Calculations on AlGeTe (R-3m) with r2SCAN and r2SCAN+rVV10 yield a total (electronic + ionic) dielectric constant of 10.
With r2SCAN+U and HSE06, we obtain for MnFe(PO4)2 (Pmc21, No. 26) a total (electronic + ionic) dielectric constant of 10.
With DFT (r2SCAN), we obtain for Rb3In(IO3)6 (P-1, No. 2) a total (electronic + ionic) dielectric constant of 9.
With r2SCAN+U and HSE06, we obtain for FeOF (iron oxyfluoride) (P42/m, No. 84) a total (electronic + ionic) dielectric constant of 13.
With DFT (r2SCAN), we obtain for BaTaVO6 (P3, No. 143) a total (electronic + ionic) dielectric constant of 19.
With DFT (r2SCAN), we obtain for Tl3V5O14 (P31m, No. 157) a total (electronic + ionic) dielectric constant of 23.
Calculations on Bi6SeO12 (R-3, No. 148) with DFT (r2SCAN) yield a total (electronic + ionic) dielectric constant of 32.
Calculations on GeI2 (R-3m) with r2SCAN and r2SCAN+rVV10 yield a total (electronic + ionic) dielectric constant of 38.
With DFT (r2SCAN), we obtain for DyNiSb (F-43m) a total (electronic + ionic) dielectric constant of 20.
With DFT (r2SCAN), we obtain for Li2ZnGeO4 (Pmn21) a total (electronic + ionic) dielectric constant of 7.
Calculations on monoclinic double perovskite Sr2SmNbO6 with DFT (r2SCAN) yield a total (electronic + ionic) dielectric constant of 34. Measurements on it find a static permittivity of 31.8 (ceramic, at 8.1 GHz).
With DFT (r2SCAN), we obtain for Zn2GeSe4 (I-42m, No. 121) a total (electronic + ionic) dielectric constant of 10.
With DFT (r2SCAN), we obtain for SmNbO4 (C2/c) a total (electronic + ionic) dielectric constant of 20. When it is measured, the static permittivity is 18.8 (ceramic, microwave frequency (GHz)).
Calculations on Y2CuAuO4 (P-6m2, No. 187) with DFT (r2SCAN) yield a total (electronic + ionic) dielectric constant of 11.
Calculations on CuAl2CrTi2S8 (Cm) with r2SCAN+U and HSE06 yield a total (electronic + ionic) dielectric constant of 12.
With r2SCAN+U, we obtain for Ca2Ni3O8 (C2/m, No. 12) a total (electronic + ionic) dielectric constant of 11.